Calculated properties

HSE06 predicts that a regular Si-Si bond with added O near the interface of Si4O5N2 on Si(001) (in the silicon, 1.0 Å away from interface 1) (remark: one site in one model; not checked against measurements) has an Eb(O) at constant q = 0 (vs. free O atom, Eb > 0 means bound) of 7.27 eV, a binding energy Eb with respect to a free O atom (EF at the Si VBM, Eb > 0 if bound) of 7.27 eV, a binding energy Eb with respect to a free O atom (EF at Si mid-gap, Eb > 0 if bound) of 7.27 eV and an Eb vs. free O atom (EF = EC of Si, positive if bound) of 7.27 eV. r2SCAN gives an N vacancy with added O near the interface of SiO2 on the polar faces of GaN (1.3 Å into the GaN from interface 1, the Ga face, (0001), of GaN against SiO2) (remark: one site in one model; the defect moves or rebonds away from this site; includes a wider rearrangement of the stack; its rebonding leaves an atom further out short of a bond; not checked against measurements) an O binding energy Eb (free-atom reference, EF at the GaN VBM, positive = bound) of 4.78 eV and an Eb vs. free O atom (EF = Ev + Eg/2 in GaN, > 0 if bound) of 7.14 eV. HISS gives an N vacancy with added O near the interface of Al2O3 on GaN(0001) (1.5 Å into the GaN from interface 1, the Ga face, (0001), of GaN against Al2O3) (remark: one site in one model; not checked against measurements) an Eb(O) at constant q = 0 (vs. free O atom, Eb > 0 means bound) of 7.18 eV, an Eb(O) at constant q = -1 (vs. free O atom, Eb > 0 means bound) of 7.00 eV and an O binding energy Eb (free-atom reference, positive if bound, EF at the GaN CBM) of 7.00 eV. HSE06 gives an N vacancy with added O near the interface of pseudomorphic Al0.25Ga0.75N on GaN(0001) (Al₀.₂₅Ga₀.₇₅N/GaN interface 1, gallium-polar (0001) orientation of the GaN, 1.6 Å into the GaN) (remark: one site in one model; not checked against measurements) an Eb(O) at constant q = +1 (vs. free O atom, Eb > 0 means bound) of 7.86 eV, an O binding energy Eb (free-atom reference, EF at the GaN VBM, positive = bound) of 6.95 eV, an Eb vs. free O atom (EF = Ev + Eg/2 in GaN, > 0 if bound) of 7.86 eV and an O binding energy Eb (free-atom reference, positive if bound, EF at the GaN CBM) of 7.67 eV.